Calculated properties

| crystal | space group | case | theory | remark | result |
|---|---|---|---|---|---|
| ordered Hf₀.₅Zr₀.₅O₂ | Pc, #7 | pair made of the oxygen vacancy and hydrogen at an interstitial site, polar orthorhombic phase, Hf and Zr in alternate (001) planes, charge +1, on the O site with 2 Hf at 2.04 to 2.14 Å and 1 Zr at 2.17 Å, atom: Zr with 6 O at 2.03 to 2.23 Å and 1 H at 2.26 Å, 2.3 Å from the defect | PBEsol ΔSCF on r2SCAN geometries | such values missed their lab check, which had only other elements; the H fills the vacancy | Zr 3d binding energy shift with respect to the pristine bulk 0.13 eV |
| reaction Mo(CH3NCH2)(N(CH3)2)* → Mo(N(CH3)2)* + CH3NCH2* on Si-terminated Mo3Si(110) | - | - | rev-vdW-DF2 | - | r(Mo···N) of the scissile bond in the transition structure 3.11 angstrom; magnitude of the TS imaginary frequency with the slab atoms held fixed 52 cm⁻¹; net Bader charge on the adsorbate in the activated complex -0.60 e; zero-point energy contribution to the forward activation barrier -0.08 eV |
| Ir | Fm3̄m, #225 | freestanding 1.78-nm-thick (111)-oriented thin film, 8 layers of atoms, upper face decorated with ordered fluorine adatoms at an areal density of 7.8 nm⁻² | r2SCAN | not checked against measurements | E_ads per F atom (vs. ½ F₂, negative = exothermic, ZPE excluded) -2.47 eV |
| gaseous Ru(EtCp)Et(CO)⁺ | - | doublet, cation of: carbonyl(ethyl)(ethylcyclopentadienyl)ruthenium | ωB97X-D3(BJ) | - | Hirshfeld charge on Ru 0.44 e; Hirshfeld charge of the ethylcyclopentadienyl group 0.34 e; net Hirshfeld charge on the Et ligand 0.15 e; sum of Hirshfeld atomic charges over the CO ligand 0.07 e; Hirshfeld spin population on the Ru atom 0.68; Hirshfeld spin population on the ethylcyclopentadienyl ligand 0.16 |
| monoclinic HfO₂ | P2₁/c, #14 | pair made of fluorine incorporated on the oxygen sublattice and hydrogen at an interstitial site, defect charge 0, O site with CN = 3, C1 point symmetry | RPBE at r2SCAN's lattice | - | interatomic distance d_H–Hf from the defect H, averaged over 2 adjacent Hf atoms 2.018 angstrom; fluorine–hydrogen bond distance in the defect center 2.119 angstrom |
| a 6-atom Cu cluster on α-cristobalite SiO2(101) with 4.9 Si-CH3 per nm² | - | lowest form found, unreacted with the surface | HSE06+D3(BJ)//r2SCAN+rVV10 | the same calculation in r2SCAN+rVV10 missed its lab check | island binding energy per atom with respect to well-separated adatoms (> 0 if bound) 1.60 eV; per-atom atomisation energy of the adsorbed cluster into gas-phase atoms, leaving the clean slab 1.84 eV; E_4 + E_2 − EN (adsorbed clusters, N the total number of atoms) 1.74 eV |
| amorphous Ga-Zn-O with Ga:Zn = 1:1 | - | O atom (bonded to 3 Ga; 3.23 Å from the defect) at an O vacancy (charge 0; the missing O was bonded to 2 Ga and 1 Zn; nearest metals Ga at 1.4 Å, Zn at 1.8 Å, Ga at 2.1 Å, Ga at 3.3 Å and Zn at 3.3 Å) | r2SCAN | not checked against measurements; a learned potential made the glass; with the core hole its sign may differ | initial-state oxygen 1s core-electron binding energy minus its mean value in the film without defects 0.08 eV; initial-state ΔBE(O 1s) vs. the same atom without the defect -0.17 eV |
| CH₂N* on Ru(101̄5) | - | - | rev-vdW-DF2 | - | net adsorbate charge (Bader partitioning of the electron density) -0.84 e; adsorbate-induced work function change, one adsorbate per 1.35 nm² -0.16 eV; harmonic ν_max of the adsorbate 2921 cm⁻¹ |
| H2S adsorbed on bare amorphous InGaZnO4 | - | coverage 0.86 per nm², intact | r2SCAN+rVV10 | one small patch, and a learned potential made the glass; at best metastable, as a reacted form is lower in r2SCAN+rVV10 | deformation energy of the surface 0.23 eV; adsorbate distortion energy 0.02 eV; adsorbate-surface interaction energy relative to the deformed fragments -1.16 eV; nonlocal dispersion component of E_ads -0.20 eV; change in zero-point energy upon adsorption 0.08 eV; highest-frequency harmonic mode of the adsorbate 2608 cm⁻¹ |
| baddeleyite (O₂Zr) | - | lead incorporated on the zirconium sublattice, charge state 0 | r2SCAN | such values missed their lab check | initial-state O 1s BE shift vs. pristine bulk (one atom, 3.6 Å from defect center) 0.00 eV |
| RhSn | P213 | r2SCAN structure | PBEsol | - | ρ₀λ product (constant mean free path approximation) 46.3 ×10⁻¹⁶ Ω m² |
| bixbyite In₂O₃ | Ia3̄, #206 | aluminum incorporated on the indium sublattice, charge +1, spin 1/2, on the In site with 6 O at a mean 2.19 Å, about C2 symmetry, nucleus: Al with 6 O at 1.93 to 2.00 Å, part of the defect, 1.93 Å from the atom with the most spin | r2SCAN on HSE06 geometries | - | spin density integrated over the atom's Voronoi cell -0.011 electrons |
| gaseous GaEt3(PMe3) | - | - | PBE0-D3(BJ) | - | dipole moment 4.52 D; energy of the highest occupied molecular orbital -6.16 eV; theoretical HOMO-LUMO energy gap 5.73 eV; ZPE 808.8 kJ/mol; standard entropy S° at 298 K 585 J/(mol K); wavenumber of the strongest IR-active mode in the harmonic approximation 3070 cm⁻¹ |
| clean RuAl(110) | - | surface Al atom (bonded to 6 Ru and Al, and to O of the adsorbate; 0.2 Å above the adsorbate-free surface's top heavy atom) beside reacted RuO4 (split into O2Ru (on Al and Ru) and 2 × O (on Al and Ru)), adsorbed at a surface density of 1.00 × 10¹⁴ per cm² | r2SCAN ΔSCF on r2SCAN+rVV10 geometries | its lab check passed, but had no case like this; its calibration, in a metal, may not carry over; other products may be lower | Al 2p3/2 XPS peak position on a Fermi-referenced binding-energy scale calibrated with one measured line 72.11 eV |
| clean Si(100)-p(2×2) with buckled dimers | - | Mo atom (bonded to 6 C) of intact adsorbed Mo(CO)6, adsorbed at a surface density of 0.85 × 10¹⁴ per cm² | r2SCAN ΔSCF on r2SCAN+rVV10 geometries | not checked against measurements; at best metastable, as a reacted form is lower; less sure for a transition metal in a compound | core-level Mo 3d5/2 binding-energy shift (relative to Mo bonded to 6 C in gaseous hexacarbonylmolybdenum) -1.35 eV; initial-state part of the Mo 3d5/2 shift (relative to Mo bonded to 6 C in gaseous hexacarbonylmolybdenum) 0.26 eV; final-state (screening) part of the Mo 3d5/2 shift (relative to Mo bonded to 6 C in gaseous hexacarbonylmolybdenum) -1.61 eV |
| free-standing (1̄11) slab of monoclinic (P21/c) ZrO₂ with 6 cation layers | - | bare slab, 2 Gd_Zr + 1 V_O per 44 Å² cell, Gd in the 2nd cation layer | r2SCAN on r2SCAN+rVV10 geometries | the same calculation in r2SCAN+rVV10 missed its lab check | segregation energy (mid-film reference, negative values favorable) -0.311 eV per Gd |
| Al–acac bond scission (Al(acac)(CH₃)₂* → Al(CH₃)₂* + acac*) over Al/Sc-terminated Al₃Sc(111) | - | acac: acetylacetonate | RPBE//rev-vdW-DF2 | this method puts whole depositions too far uphill | reaction energy for separately adsorbed reactants and products -0.44 eV |
| the first intermediate in the aqueous cleavage of the Si-O bond of Si(OH)F2-OSiH3 (a cluster model of SiO2) by HF with H3PO4 | - | 3 further explicit waters, etchant at 1 mol/L, its parts already together, associative path; at this point: adduct | B3LYP-D4/C-PCM | - | r(Si–O_leaving) 1.680 angstrom |
| excess Cd atom dissolved in fluorosilicate glass (SiOF) at 7% F | - | q = 0, mean over supercells | r2SCAN | the glass is a bond-switching model | Bader charge of Cd in the initial-state minimum before the hop 0.13 e; total magnetic moment in the initial state of migration 0 μB; closest-atom distance from Cd at the starting site for migration 3.13 angstrom; host strain energy at the start of the migration path 0.02 eV |
| diamond-cubic Ge | Fd-3m | S on Ge's site, net spin 0 μB at charge +2 and 1 μB at charge +1 | DD-r2SCAN | such values missed their lab check | free-to-bound emission linewidth at 0 K (electron capture in charge state +2) 0.05 eV; PL band width W(0 K) for hole capture by the +1 state 0.05 eV |
| a-SiBCN containing 8 at.% H (Si₂₈B₂₄N₅₄C₈H₁₀ cell) | - | reaction Si-N + H2 → Si-H + H-N of one molecule with one Si-N bond, one representative bond of length 1.75 Å between the attacked Si (bound to 4 N) and the departing N (bound to 1 B and 2 Si, at 109° and 129° to the bond) | PBE0-D3(BJ) on r2SCAN+rVV10 geometries | the glass is a bond-switching model; this glass's gap and easiest reactions may be those of defects; the attacked bond doesn't fully break | theoretical zone-centre energy gap of the cell at the reaction's saddle point 4.24 eV; theoretical HOMO–LUMO gap of the product cell at Γ 4.20 eV |
| tetragonal (P42/nmc) HfO2 with Mg on 9.38% of the cation sites and compensating vacancies on 4.69% of the O sites | - | stress-free, one quasi-random Hf29Mg3O61 cell | r2SCAN+rVV10 | the tetragonal cell is distorted, and is tetragonal only on average; nearer to cubic than to tetragonal | average Bader charge per Mg atom 1.77 e; average Bader charge per Hf atom 2.73 e; average Bader charge per O atom -1.38 e |
| NH₂/H-terminated AlN(101̄0) (one NH₂ on each surface Al, one H on each surface N) | - | band of the N-H stretch of NH bonded to Al and Hf (one mode per cell) at the reacting site after the step N-H* + Hf(NMe2)4 → N-Hf(NMe2)3* + HNMe2, computational cell 0.9 nm² in area | r2SCAN+rVV10 | noisy force constants; the product may have lower forms | longitudinal interatomic force constant (Cartesian IFC) of the bond 38.2 eV/Å² |
| reaction WH2Cp2* + H* → WH2(Cp)* + CpH* on W(110) | - | - | optB88-vdW//rev-vdW-DF2 | the same calculation in rev-vdW-DF2 missed its lab check; the barrier may be far too high, as the path may not begin at the reactant's lowest pose; only an estimate, as no saddle converged | activation barrier with respect to the separately adsorbed reactants 1.62 eV |
| XeF₂ on the clean rutile SnO₂(110) surface | - | not dissociated, surface concentration 0.78E14 cm-2 | rev-vdW-DF2//r2SCAN+rVV10 | not checked against measurements; depends on the slab's thickness; at best metastable, as a reacted form is lower in r2SCAN+rVV10 | adsorbate binding energy Eb (more negative = stronger binding) -0.98 eV |
| the gas-phase dissociative electron attachment e⁻ + BaF2 → BaF + F⁻ | - | - | r2SCAN-D4//ωB97X-D3(BJ) | not checked against measurements | reaction threshold energy from thermochemistry at 0 K 2.78 eV |
| gaseous Mo(OEt)⁻ | - | quintet, anion of: ethoxomolybdenum | ωB97M-V//ωB97X-D3(BJ) | - | electronic energy of the septet state with respect to the quintet state 0.30 eV |
| an isolated pair of neutral H and Ta atoms | - | lowest electronic state found, positive if the Ta end is positive | scalar-relativistic r2SCAN | - | permanent dipole moment (PDM) at R = 1.3 Å 1.14 D; permanent dipole moment (PDM) at R = 1.4 Å 1.23 D |
| InN | - | oxygen at an interstitial site | HSE06 | an unsure finite-size correction; a charge may not be stable; a lower state may be missing; this method missed its lab check | transition level ε(2+/+) measured from the VBM 0.03 eV; transition level ε(2+/+) measured down from the CBM 0.65 eV |
| C2H2 adsorbed on Al-terminated γ-TiAl(110) | - | - | r2SCAN+rVV10//rev-vdW-DF2 | the same calculation in rev-vdW-DF2 missed its lab check; the slab's lower magnetic state isn't used | adsorption energy ΔE_ads (exothermic negative) -2.85 eV; formation energy ΔEf with respect to gaseous CH₄ and H₂ 2.06 eV |
| a-In–Ga–Zn–O with cation ratio In:Ga:Zn = 2:2:1 | - | In atom (bonded to 6 O; to 5 O without the defect; 3.00 Å from the defect) at interstitial H (charge -1; as a hydroxyl; nearest metals In at 2.6 Å, Ga at 2.7 Å, In at 2.8 Å, In at 2.9 Å and In at 2.9 Å) | r2SCAN | such values missed their lab check, which had only other elements; a learned potential made the glass; the structure isn't a minimum in HSE06; metals trap two of the electrons, and in HSE06 such forms are almost never as stable as charge +1; includes a lasting rearrangement of the glass | ¹¹⁵In quadrupolar coupling constant C_Q 188 MHz; quadrupolar asymmetry parameter ηQ 0.73 |
| clean Mo(110) | - | full inhibitor layer of octylphosphonic acid (bound by OctPO3H2 → PC8H18O3* + ½ H2), 1.54 nm² periodic slab, molecular surface concentration 5.9 nm⁻² | r2SCAN+rVV10 | - | mean O-Mo bond length to the surface 2.26 angstrom; mean fragment charge (Bader) for the largest adsorbed piece of a molecule -0.73 e; μ_cell(inhibited) − μ_cell(uninhibited), positive for the positive end outward 1.84 e Å |